{"formula": "Heusler TiFe2Ga (110)", "case": "6.1 Å slab", "xc": "PBEsol", "remark": "doubtful", "electronic density of states near the Fermi level (within about 0.2 eV) [states/eV per atom]": 1.139, "spin polarisation near the Fermi level [%]": -37.57, "largest local magnetic moment (spin contribution) [μB]": 1.519}
{"formula": "In3GaAl4P8", "sg": "P3m1", "case": "silicon-on-gallium substitution (SiGa), 1 out of 4", "xc": "HISS", "computed HOMO-LUMO gap [eV]": 0.000}
{"formula": "Au3AgCu2 (110)", "sg": "P4/mmm", "case": "8.0 Å slab", "xc": "PBEsol", "surface energy per unit area [J m⁻²]": 1.34}
{"formula": "Sc6AlSn", "sg": "P4/mmm", "case": "neutral tin vacancy (VSn), 32-atom simulation cell", "xc": "r2SCAN+SOC", "electronic density of states near the Fermi level (within about 0.4 eV) [states/eV per atom]": 1.470}
{"formula": "Sc4ZrN5 (010)", "sg": "Immm", "case": "8.9 Å slab", "xc": "HSE12s", "electronic density of states near the Fermi level (within about 0.2 eV) [states/eV per atom]": 0.132}
{"formula": "CaZr4Zn5 (101)", "sg": "P4/mmm", "case": "9.9 Å slab", "xc": "vdW-DF-C09", "computed band-gap energy [eV]": 0.00}
{"formula": "SrCa2O3", "sg": "P-3m1", "xc": "r²SCAN", "computed lowest direct band-gap energy E_dir [eV]": 4.203}
{"formula": "Sr2MgGa3Sn4", "sg": "C222", "case": "bismuth-on-tin substitution (BiSn) (site 1 of 3), 1 out of 12", "xc": "PBEsol", "substitutional energy [eV]": 0.27}
{"formula": "Cs2NaTiBr6 (110)", "sg": "Fm-3m", "case": "15.4 Å slab", "xc": "r²SCAN", "mean NN distance [Å]": 2.848, "z_max − z_min of the slab's atomic positions [Å]": 15.24, "separation of the closest pair of atoms [Å]": 2.492}
{"formula": "Ti2Ag", "sg": "I4/mmm", "case": "zinc-on-titanium substitution (ZnTi), 1 out of 18", "xc": "r²SCAN", "substitutional energy [eV]": 0.08}
{"formula": "Co3Al", "sg": "Fm-3m", "xc": "r²SCAN", "electronic density of states near the Fermi level (within about 0.4 eV) [states/eV per atom]": 0.784, "spin polarisation near the Fermi level [%]": -59.88, "largest local magnetic moment (spin contribution) [μB]": 2.074}
{"formula": "MnWIr6", "sg": "P-6m2", "xc": "r²SCAN", "remark": "not the ground state", "ΔEf [eV atom⁻¹]": -0.29}